DFT results

Q: What does B3LYP-D4/C-PCM with no outer waters give for Ba(C2H3O2)(H2O)8⁺ (aq) (tricapped trigonal prismatic, singlet, ligand bound by 1 carboxyl O; ligand, in any protonation state: acetate)?
A: The bond length from Ba to the ligand's carboxyl O is 2.780 Å, the shortest bond length from Ba to water is 2.838 Å and the longest bond length from Ba to water is 2.911 Å.